Simulation summary

DFT-r2SCAN run on Ca8Pt2In [C2/m] finished: density of states at the Fermi energy = 0.61 per eV per atom
r2SCAN+rVV10 run on monoclinic Sn5Te6 [C2/m] finished: density of states at the Fermi energy = 0.45 per eV per atom
DFT-r2SCAN run on Ca8PtIn2 [C2/m] finished: density of states at the Fermi energy = 0.77 per eV per atom
DFT-r2SCAN run on orthorhombic Sr2PtAgIn4 [Amm2] finished: density of states at the Fermi energy = 0.38 per eV per atom
DFT-r2SCAN run on monoclinic La3Au2Sn4 [C2/m] finished: density of states at the Fermi energy = 0.62 per eV per atom
DFT-r2SCAN run on monoclinic Mg2PtZn6 [C2/m] finished: density of states at the Fermi energy = 0.26 per eV per atom
DFT-r2SCAN run on monoclinic Mg5In [Cm] finished: density of states at the Fermi energy = 0.36 per eV per atom
DFT-r2SCAN run on VCu4ZnAl2 [P4/mmm] finished: density of states at the Fermi energy = 0.28 per eV per atom